PW91 predicts that PtCoNi2Si8 (R3m, no. 160) (pressure: 6 GPa) has a volume of 14 Å³ per atom.

GGA-PBE predicts that FeMoPBi (Pm) has a net magnetic moment of 0.3 μB per atom.